Computed values

Crystal  System  Method  Remark  Result
α-cristobalite SiO2(101) slab with single (Q3) silanols at a coverage of 4.9 nm⁻²  C atom (bonded to 3 H and Al; C-Al 1.96 Å) of intact adsorbed AlMe3, surface concentration Γ = 0.61 nm⁻²  r2SCAN ΔSCF on r2SCAN+rVV10 geometries  not checked against measurements  C 1s core-level shift (CLS) referenced to C coordinated by 3 H and Al in the free AlMe3 molecule -1.05 eV; initial-state C 1s binding-energy shift vs. C bound to 3 H and Al in gas-phase trimethylaluminum -0.50 eV; final-state (screening) part of the C 1s shift (relative to C bonded to 3 H and Al in gaseous AlMe3) -0.55 eV
single Ru atom on freestanding graphene with a V3 defect  -  HSE06+rVV10 on r2SCAN+rVV10 geometries  the same calculation in r2SCAN+rVV10 missed its lab check  binding energy at the most stable site, relative to the free atom (positive = bound) 7.69 eV; relative energy of the permeation transition state (reference: isolated atom) -7.60 eV; most favourable site energy, adatom on the perfect sheet taken as zero -6.33 eV; relative energy of the pass-through transition state (zero: adatom on pristine sheet) -6.24 eV
Si-C cleavage by F⁻(aq) in Si(OH)3-C(SiH3)3 (cluster model for SiC or SiCO)  associative pathway, 3 additional explicit waters, etchant concentration 1 mol/L  ωB97M-V/SMD//B3LYP-D4  this method missed its lab check  Gibbs free energy barrier at 25 °C (largest rise from the reactants or any preceding minimum) 77.0 kJ/mol; base-10 logarithm of the per-bond Eyring rate in s⁻¹ at 25 °C and an etchant concentration of 1 mol L⁻¹ -0.7; base-10 logarithm of the second-order rate constant per bond in L/(mol·s) from the Eyring equation at 25 °C and infinite dilution -0.7
freestanding (101)-oriented HfO2 thin film 12 cation layers thick, cut from the ferroelectric orthorhombic Pca2_1 phase  polar axis ∥ c, adsorbate-free  PBEsol on r2SCAN+rVV10 geometries  not checked against measurements; it may have no barrier to the lower form; only metastable  vacuum level offset ΔE_vac (positive polar face minus negative polar face) -3.78 eV